Computed values

According to vdW-DF3-opt2, RhIrBaB2 [I-4m2] has an electronic density of states near the Fermi level (within about 0.4 eV) of 0.277 states/eV per atom.

According to WC, neutral interstitial platinum in Pt6Y2P [C2/m] (calculated in a cell of 36 atoms) has an electronic density of states near the Fermi level (within about 0.4 eV) of 0.398 states/eV per atom.

At the hybrid DFT (HSE06) level, a neutral zinc vacancy in Zn2IrY3Mg3 [P31m] (calculated in a cell of 27 atoms) shows an electronic density of states near the Fermi level (within about 0.4 eV) of 0.701 states/eV per atom.

According to TM, a substitutional molybdenum impurity at the zirconium site (7-fold site) in Pb3InZr5 [P6_3/mcm] (1-in-20 replacement) has an electronic density of states near the Fermi level (within about 0.4 eV) of 0.656 states/eV per atom.

According to hybrid DFT (HSE06), a neutral Sc-on-Au antisite in Sc3Au2CuZn3 [P31m] (27-atom cell) has an electronic density of states near the Fermi level (within about 0.4 eV) of 0.516 states/eV per atom.

At the DFT-PBEsol level, a neutral Hf vacancy in Hf2TaNb3C6 [P-3m1] (36-atom cell) shows an electronic density of states near the Fermi level (within about 0.4 eV) of 0.280 states/eV per atom.

At the DFT-PBEsol level, Ti substituting for Cr in Zr2Cr3Si [P63/mmc] (1 in 18) shows an electronic density of states near the Fermi level (within about 0.4 eV) of 0.949 states/eV per atom.

According to r2SCAN+rVV10, monteponite (cadmium monoxide) (remark: doubtful: the average over energy may be far from the value at the Fermi level itself, and can even change the other way) has an electronic density of states near the Fermi level (within about 0.4 eV) of 0.204 states/eV per atom.

At the r2SCAN+SOC level, a neutral silicon vacancy in AuYSi [P-6m2] (calculated in a cell of 36 atoms) shows an electronic density of states near the Fermi level (within about 0.4 eV) of 0.490 states/eV per atom.

At the HSE12 level, InPtSr [P31m] shows an electronic density of states near the Fermi level (within about 0.4 eV) of 0.390 states/eV per atom.

According to SOGGA, a substitutional lead impurity at the niobium site (site 3 of 3) in niobium(IV) selenide [P-6m2] (1-in-12 replacement) has an electronic density of states near the Fermi level (within about 0.4 eV) of 0.713 states/eV per atom.

According to DFT (r2SCAN), InMg5 [C2/m] (remark: doubtful) has an electronic density of states near the Fermi level (within about 0.4 eV) of 0.362 states/eV per atom.

According to MS-B86bl, a substitutional nitrogen impurity at the oxygen site (site 2 of 2) in Ti4CaO8 [R-3m] (3.12% N substitution) has an electronic density of states near the Fermi level (within about 0.4 eV) of 0.445 states/eV per atom.

According to DFT-PBEsol, ZnV4GeC2 [P-6m2] has an electronic density of states near the Fermi level (within about 0.4 eV) of 0.640 states/eV per atom.

At the hybrid DFT (HSE06) level, TiWCoPtSi4 [Cm] shows an electronic density of states near the Fermi level (within about 0.4 eV) of 0.346 states/eV per atom.

At the HISS level, a neutral titanium-on-hafnium antisite in Ti3ZrHfN5 [I4mm] (calculated in a cell of 50 atoms) shows an electronic density of states near the Fermi level (within about 0.4 eV) of 0.328 states/eV per atom.

According to DFT (LDA), IrGe4 [P3121] has an electronic density of states near the Fermi level (within about 0.4 eV) of 0.241 states/eV per atom.

At the DFT (r2SCAN) level, GaNiV [P6_3/mmc] shows an electronic density of states near the Fermi level (within about 0.4 eV) of 0.996 states/eV per atom.

According to HSE12s, In2BaSb [P4mm] has an electronic density of states near the Fermi level (within about 0.4 eV) of 0.243 states/eV per atom.

At the DFT-PBEsol level, Zn6Cu5Pd [Cmmm] shows an electronic density of states near the Fermi level (within about 0.4 eV) of 0.290 states/eV per atom.

According to OFR2, MgYCu [P-62m] has an electronic density of states near the Fermi level (within about 0.4 eV) of 0.838 states/eV per atom.

At the hybrid DFT (HSE06) level, Sc3Zr [Pmmn] shows an electronic density of states near the Fermi level (within about 0.4 eV) of 1.151 states/eV per atom.

At the DFT-PBEsol level, In substituting for Zn (next to 3 Hf, 8 Ni and 3 Zn) in HfNi3Zn2 [P-3m1] (1 in 12) shows an electronic density of states near the Fermi level (within about 0.4 eV) of 0.594 states/eV per atom.

At the r2SCAN+D3(BJ) level, a neutral Pd vacancy (site 2 of 4) in Mg2TiPd9 [P4/mmm] (48-atom cell) shows an electronic density of states near the Fermi level (within about 0.4 eV) of 0.760 states/eV per atom.